Compound & Functional & Segregation energy at the deepest site [eV] & Volume added per dissolved atom [Å³] \\
\hline
chlorine in molybdenum at 500 K & r2SCAN & -3.056 & 0.450 \\